DFT results

## (101)-oriented alpha-cristobalite SiO2 with 4.9 Q3 Si-OH surface sites per nm², band of the bend of OH bonded to Si (mixed with the motion of the slab's own bonds; Si-O stretch of OH bonded to Si; 2 modes per cell) at the reacting site before the step O-HfCl3* + H2O → O-HfCl2(OH)* + HCl (earlier: HfCl4 binds at O-H and loses Cl as HCl), lateral cell size 1.6 nm²
DFT (PBEsol) results
remark: not checked against measurements; less sure, as it couples to atoms that were held; rough, from few k-points
infrared band strength per cell, summed over the two in-plane axes: 390 km/mol